| formula | system | method | remark | ΔE_seg for the most stable segregation site, bulk Cu substitutional reference (negative = attractive) [eV] |
|---|---|---|---|---|
| Au solute atom in the Σ9 (221)/[1-10] symmetric tilt GB of face-centred cubic Cu | one impurity atom per 0.77 nm² | PBEsol | the same calculation in r2SCAN missed its lab check | -0.22 |